Simulation summary

compound; symmetry; system; method; total magnetic moment per atom [Bohr magnetons per atom]
Fe₂CoNi; Pmma, No. 51; (100)-oriented surface, film thickness 5.3 Å; WC; 1.99